We ran PBEsol ΔSCF on r²SCAN+rVV10 geometries on an F atom (in F6Mo; bonded to Mo; one of 2 alike) of reacted MoF6 (turned into F6MoO (with O from the slab, on Al)) on amorphous Al2O3 surface with F at an areal density of 7.2 atoms/nm² (coverage 0.90 per nm²) (remark: its lab check passed, but had no case like this; one small patch, and a learned potential made the glass; the surface is metastable, as it has a lower form; other products may be lower; less sure, as electrons probably drifted into a level that the hole pulls down) and found that its F 1s XPS peak position on a binding-energy scale zeroed at the adsorbate-free surface's vacuum level and calibrated with one measured line is 692.02 eV.
When an F atom (in F4S, which has no bond to the surface; bonded to S; F-S 1.56 Å; one of 2 alike) of reacted SF6 (split into F4S (with no bond to the surface) and 2 × F (on Si)) on H–Si(100)(2×1) with one Si–H bond per dimer atom (coverage 0.85 per nm²) is calculated with PBEsol ΔSCF on r²SCAN+rVV10 geometries (remark: its lab check passed, but had no case like this; other products may be lower; less sure, as electrons probably drifted into a level that the hole pulls down), the F 1s XPS peak position on a binding-energy scale zeroed at the adsorbate-free surface's vacuum level and calibrated with one measured line is 693.01 eV.
When a surface F atom (bonded to Hf; 0.5 Å below the adsorbate-free surface's top heavy atom) beside intact adsorbed EtSH on fluorinated m-HfO2(-111) at a coverage of 18.3 F atoms nm⁻² (coverage 0.76 per nm²) is calculated with r²SCAN ΔSCF on r²SCAN+rVV10 geometries (remark: its lab check passed, but had no case like this; the surface is metastable, as it has a lower form; a bond of the surface opens), the F 1s XPS peak position on a binding-energy scale zeroed at the adsorbate-free surface's vacuum level and calibrated with one measured line is 691.16 eV.
We ran r²SCAN ΔSCF on r²SCAN+rVV10 geometries on an F atom (bonded to Si of the surface; one of 2 alike) of reacted ClF3 (split into ClFO (with O from the slab, with no bond to the surface) and 2 × F (on Si)) on dehydrated a-SiO2 (strained, exposed Si sites, 1.4 free OH nm⁻²) (coverage 0.69 per nm²) (remark: its lab check passed, but had no case like this; one small patch, and a learned potential made the glass; the surface is metastable, as it has a lower form; other products may be lower) and found that its F 1s XPS peak position on a binding-energy scale zeroed at the adsorbate-free surface's vacuum level and calibrated with one measured line is 692.47 eV.